TaN (P-6m2), free-standing 0.72 nm thick (0001) film, 5 atomic layers, both faces Ta-terminated, with 6.7 Cl atoms/nm² adsorbed in an ordered layer on the top face by RPBE on rescaled r²SCAN geometries (remark: this method missed its lab check on elements' work functions) => work function Φ averaged over both faces 4.49 eV
gaseous Ru(dmbd)⁻, doublet, anion of: (2,3-dimethylbutadiene)ruthenium by ωB97M-V//ωB97X-D3(BJ) => quartet–doublet electronic energy gap (EQ − ED) 0.31 eV
HfBe2 (P6/mmm) by HSE (remark: not checked against measurements; the lattice has imaginary phonons at 295 K in one or more functionals) => SF, summed over both spins 33.6 Å⁻², Fermi velocity averaged over the Fermi surface 6.72 ×10⁵ m/s, electronic density of states at the Fermi energy, N(EF) 0.412 states/(eV atom)
a-HfO2 (6.7 OH/nm²), full inhibitor layer of hexamethyldisilazane (bound by SiMe3(NHSiMe3) + H* → SiC3H9* + SiC3H11N), grafting density 2.5 molecules/nm², 1.19 nm² simulation cell by rev-vdW-DF2//r²SCAN+rVV10 (remark: r2SCAN+rVV10 missed its lab check on layers' densities and losses; one patch of a glass that a learned potential made; this layer may not form) => average energy change of the reaction per molecule -0.66 eV, reaction energy for reinstating the most weakly bound molecule in the layer -0.49 eV
single Ru adatom on the Ru_0.75Bi_0.25 surface alloy on Ru(0001) (alloyed in the top layer only) by GGA-PBEsol (remark: the same calculation in r2SCAN+rVV10 missed its lab check on metal adatoms; the clean slab's structure differs between functionals; the added element's arrangement is assumed) => adatom binding energy relative to the free atom (negative = bound) -5.855 eV
gaseous MgBr, name: magnesium monobromide by ωB97M-V without VV10//ωB97X-D3(BJ) (remark: not checked against measurements) => mean static electronic polarizability volume α′ 10.5 Å3
tungsten mononitride (Pm-3m), Au impurity, chemical-potential range limited by precipitation of the pure elements or by vacancies forming spontaneously, without other compounds as competing phases by RPBE on r²SCAN geometries (remark: not checked against measurements) => equilibrium Ea for interstitial diffusion from the ground-state site, W-rich 4.33 eV, equilibrium Ea for interstitial diffusion from the ground-state site, N-rich 4.26 eV
gas-phase reaction MoHI3 → MoI2 + HI by ωB97M-V (remark: spin-contaminated) => imaginary frequency of the transition state (absolute value) 582 cm^-1, Mo···H separation in the TS structure for the bond undergoing scission 2.528 Å, Mo···I separation in the TS structure for the bond undergoing scission 2.762 Å, transition-state I-H bond length (bond being formed) 1.643 Å
gaseous RuCp(CO)2⁺, singlet, cation of: dicarbonyl(cyclopentadienyl)ruthenium by ωB97X-D3(BJ) => shortest center-to-ligand Ru-C distance 1.944 Å, largest Ru–C separation between centre and ligand 2.217 Å, C-Ru-C bond angle 93 deg, C–Ru–Cp bond angle 124 deg
a-Ga2O3, O atom (bonded to 3 Ga; 3.08 Å from the defect) at an O vacancy holding one H (charge -1; as H on metal; the missing O was bonded to 3 Ga; nearest metals Ga at 1.6 Å, Ga at 1.6 Å, Ga at 2.1 Å, Ga at 3.3 Å and Ga at 3.4 Å) by LAK on r²SCAN geometries (remark: such values missed their lab check; a learned potential made the glass; metals trap two of the electrons, and in HSE06 such forms are almost never as stable as charge +1; the sign means little, as η is near 1) => C_Q(¹⁷O) -3.22 MHz
wurtzite Al0.67Sc0.33N with Ga on 8.33% of the cation sites, (0001) film at -3% biaxial strain, one quasi-random Al28Sc16Ga4N48 cell by GGA-PBEsol (remark: the same calculation in r2SCAN+rVV10 missed its lab check) => kt2 (electromechanical coupling) 6.9 %
AlN (amorphous), reaction Al-N + HBr → Al-Br + H-N of one molecule with one Al-N bond, one representative scissile bond (1.9 Å), attacked Al centre bound to 4 N, leaving-group N bound to 4 Al at 112°, 116° and 121° to the scissile bond by r²SCAN+rVV10 (remark: this method missed its lab check on reaction energies; a learned potential made the glass; other bonds change too; the search is unsure in glasses with a metal; the molecule falls apart with no barrier; the attacked bond doesn't fully break) => ΔEr with respect to the isolated gas molecule and the empty glass host (exothermic if < 0) 3.63 eV